According to HSE06 hybrid DFT, InCr3Tc2Se8 (R-3m) has a calculated E_gap of 0.51 eV.